Calculated properties

r²SCAN+rVV10 run on ThNI (P4/nmm) finished: effective hole mass m_h* along the direction of largest mass = 5.93 m₀, VB1–VB2 splitting at the VBM = 0.00 eV, minimum energy separation to the next conduction band for states near the CBM = 0.55 eV, minimum splitting between the top two valence bands near the VBM = 0.00 eV, energy of the lowest opposite-spin conduction state above the conduction band minimum = 0.00 eV, energy separation between the VBM and the opposite-spin valence band edge = 0.00 eV
r2SCAN run on NOPTh2 (Amm2, orthorhombic) finished: effective hole mass m_h* along the direction of largest mass = 2.71 m₀, hole density-of-states effective mass = 0.95 m₀, VB1–VB2 splitting at the VBM = 0.26 eV, minimum splitting between the top two valence bands near the VBM = 0.17 eV
r²SCAN+rVV10 run on BiCoTh (F-43m, cubic) finished: effective hole mass m_h* along the direction of largest mass = 1.29 m₀, VB1–VB2 splitting at the VBM = 0.00 eV, minimum energy separation to the next conduction band for states near the CBM = 0.34 eV, minimum splitting between the top two valence bands near the VBM = 0.00 eV, max(⟨m_e*⟩, ⟨m_h*⟩) = 1.29 m₀
r2SCAN run on Ge2O5Pb (C2/c, monoclinic) finished: effective hole mass m_h* along the direction of largest mass = 5.40 m₀, VB1–VB2 splitting at the VBM = 1.07 eV, minimum energy separation to the next conduction band for states near the CBM = 1.28 eV, minimum splitting between the top two valence bands near the VBM = 0.89 eV
r2SCAN run on AlSbO4 (aluminum antimonate) (I4_1md, tetragonal) finished: effective hole mass m_h* along the direction of largest mass = 1.92 m₀, VB1–VB2 splitting at the VBM = 0.69 eV, minimum energy separation to the next conduction band for states near the CBM = 2.35 eV, minimum splitting between the top two valence bands near the VBM = 0.61 eV, energy of the lowest opposite-spin conduction state above the conduction band minimum = 0.00 eV, energy separation between the VBM and the opposite-spin valence band edge = 0.00 eV
r²SCAN+rVV10 run on AgTaO3 (silver tantalate) (R-3c, rhombohedral) finished: effective hole mass m_h* along the direction of largest mass = 3.574 m₀, VB1–VB2 splitting at the VBM = 0.18 eV, conduction-band complexity factor = 6.6
r2SCAN run on Cr2NiS4 (C2/m, monoclinic) finished: effective hole mass m_h* along the direction of largest mass = 3.34 m₀, VB1–VB2 splitting at the VBM = 0.84 eV, minimum energy separation to the next conduction band for states near the CBM = 0.82 eV, minimum splitting between the top two valence bands near the VBM = 0.15 eV
r2SCAN run on CaCd2P2 (P-3m1, trigonal) finished: effective hole mass m_h* along the direction of largest mass = 0.58 m₀, VB1–VB2 splitting at the VBM = 0.00 eV, minimum energy separation to the next conduction band for states near the CBM = 0.09 eV, minimum splitting between the top two valence bands near the VBM = 0.00 eV, energy of the lowest opposite-spin conduction state above the conduction band minimum = 0.00 eV, energy separation between the VBM and the opposite-spin valence band edge = 0.00 eV
r2SCAN run on Sb2(AsO4)(PO4) (P-1) finished: effective hole mass m_h* along the direction of largest mass = 3.64 m₀, VB1–VB2 splitting at the VBM = 0.03 eV, minimum energy separation to the next conduction band for states near the CBM = 0.05 eV, max(⟨m_e*⟩, ⟨m_h*⟩) = 1.84 m₀, heavier-to-lighter carrier mean effective mass ratio = 1.60
r²SCAN+rVV10 run on AsGeSbSe4 (R3m, rhombohedral) finished: effective hole mass m_h* along the direction of largest mass = 0.47 m₀, VB1–VB2 splitting at the VBM = 1.36 eV, minimum energy separation to the next conduction band for states near the CBM = 0.33 eV, minimum splitting between the top two valence bands near the VBM = 0.59 eV, highest conduction- or valence-band effective mass m* in any direction = 0.56 m₀
r²SCAN+rVV10 run on I2NiSe6 (P-1, triclinic) finished: effective hole mass m_h* along the direction of largest mass = 7.08 m₀, VB1–VB2 splitting at the VBM = 0.49 eV, minimum energy separation to the next conduction band for states near the CBM = 0.93 eV, minimum splitting between the top two valence bands near the VBM = 0.18 eV
r2SCAN run on calcite-type gallium borate finished: effective hole mass m_h* along the direction of largest mass = 3.39 m₀, VB1–VB2 splitting at the VBM = 0.00 eV, minimum energy separation to the next conduction band for states near the CBM = 2.19 eV, minimum splitting between the top two valence bands near the VBM = 0.00 eV